Calculated properties

With DFT-PBEsol, we obtain for Ta5Rh (Cmmm, orthorhombic) an electronic DOS in a window of about ±0.2 eV centered on the Fermi energy of 0.703 states/eV per atom, a Voigt–Reuss–Hill shear modulus of 76.48 GPa, an aggregate Young's modulus Y (VRH) of 206.2 GPa, a ν_VRH of 0.348, a polycrystalline longitudinal sound velocity of 4.453 km/s and an isotropic aggregate VS of 2.150 km/s. With optB88-vdW, we obtain for a neutral Ta vacancy in TaIrCu4 (F-43m) (24-atom cell, from the pure elements) (remark: doubtful: it includes the strain energy of another functional's geometry) a defect formation enthalpy ΔHf of 3.40 eV. With DFT (r2SCAN), we obtain for a (110)-oriented surface of Zr4VCN4 (I4mm, tetragonal) (9.0 Å film) a theoretical energy band gap of 0.00 eV. Calculations on a phosphorus substitutional on sulfur (site 1 of 2) in Ag2HgSnS3Se (Cm, monoclinic) (1 in 12) with DFT-PBEsol (remark: doubtful) yield a net magnetic moment of the simulation cell (spin only) of 0.300 μB and a largest local magnetic moment (spin contribution) of 0.062 μB. Calculations on the (11-20) surface of Nb3WC4 (R-3m) (7.8 Å film) with WC (remark: doubtful: it includes the strain energy of another functional's geometry) yield a surface energy of 3.26 J/m2. Calculations on a (11-20)-oriented surface of RhCoPt2 (R-3m, rhombohedral) (6.7 Å film) with DFT (r2SCAN) yield a magnetic moment of 1.06 μB/atom. Calculations on the (100) surface of BaSrCa2Sb2O (I4mm) (4.8 Å film) with hybrid DFT (HSE06) yield a VBM depth below vacuum of 2.62 eV. With vdW-DF2, we obtain for a bismuth substitutional on titanium (site 1 of 2) in ordered Zr0.25Ti0.75N (Pmmm, orthorhombic) (1 in 12) an electronic DOS in a window of about ±0.4 eV centered on the Fermi energy of 0.383 states/eV per atom. With hybrid DFT (HSE06), we obtain for the (001) surface of Y2InN (Cmcm) (9.6 Å film) a theoretical energy band gap of 0.00 eV. Calculations on a (100)-oriented surface of HfTi2N (Cmmm, orthorhombic) (11.4 Å film) with WC yield an E_vac − EF of 4.19 eV. With DFT (LDA), we obtain for an ultrathin sheet of Al2Se3 (P3m1, trigonal) (2 layers) an energy of cleavage of 0.35 J/m2. Calculations on substitutional silicon (site 1 of 2) in 4H-Ag (1 in 36) with BEEF-vdW yield an electronic DOS in a window of about ±0.4 eV centered on the Fermi energy of 0.272 states/eV per atom. With PET-OMat-S (machine-learned potential), we obtain for Ga6PAs5 (C2) a Voigt–Reuss–Hill shear modulus of 40.15 GPa, an aggregate Young's modulus Y (VRH) of 99.12 GPa, a ν_VRH of 0.234, an empirically estimated Vickers hardness of 6.062 GPa, a polycrystalline longitudinal sound velocity of 4.864 km/s and an isotropic aggregate VS of 2.864 km/s. Calculations on a neutral Ni vacancy (next to 2 Hf, 9 Ni and 1 P) in HfNi11P (C2/m) (26-atom cell) with DFT (r2SCAN) yield a mean radial displacement of the defect's first coordination shell (positive outward) of -0.038 Å and a displacement d_max of the most displaced host atom of 0.181 Å. With r²SCAN+SOC, we obtain for a (100)-oriented surface of Cd2Zn3S4Se (Imm2, orthorhombic) (7.9 Å film) (remark: doubtful: it includes the strain energy of another functional's geometry) a surface energy of 0.45 J/m2. Calculations on a neutral missing germanium atom in Mo5Ge3C (P63/mcm, hexagonal) (36-atom cell, from the pure elements) with DFT-PBEsol yield a defect formation enthalpy ΔHf of 2.59 eV. With EV93, we obtain for a calcium substitutional on sodium in NaLi2LaBi2 (C2/m, monoclinic) (1 in 4) (remark: doubtful) a net magnetic moment of the simulation cell (spin only) of 0.396 μB and a largest local magnetic moment (spin contribution) of 0.042 μB. With DFT (r2SCAN), we obtain for the (001) surface of FeCo4Ni7 (P-1) (12.0 Å film) a mean nearest-neighbour (NN) spacing of 2.420 Å, a film thickness (nucleus to nucleus) of 10.06 Å and a smallest interatomic separation of 2.386 Å. Calculations on substitutional tellurium in hexagonal diamond Si (1 in 72) with vdW-DF-C09 yield a theoretical E_gap (HOMO-LUMO) of 0.000 eV. Calculations on a (010)-oriented surface of GdRu2B2 (Fddd, orthorhombic) (4.4 Å film) with HSEsol yield a magnetic moment of 1.40 μB/atom. With hybrid DFT (HSE06), we obtain for MgInBi (F-43m, cubic) (remark: doubtful: the gap is so narrow that the bands may be crossed or inverted) a theoretical energy band gap of 0.02 eV. Calculations on an arsenic substitutional on germanium (site 1 of 2) in Y8AuGe5 (I-4, tetragonal) (1 in 10) with OFR2 (remark: doubtful: it includes the strain energy of another functional's geometry) yield a ΔE_sub of -1.22 eV. With DFT (r2SCAN), we obtain for a neutral missing phosphorus atom (site 4 of 8) in ordered Ga0.875Al0.125P (Cm, monoclinic) (32-atom cell) a theoretical largest energy gap near the Fermi level of 0.277 eV and a theoretical E_gap (HOMO-LUMO) of 0.000 eV. Calculations on the (110) surface of ScAuAg (P4/mmm) (9.9 Å film) with SCAN+rVV10 (remark: doubtful: it includes the strain energy of another functional's geometry) yield a surface energy of 1.40 J/m2.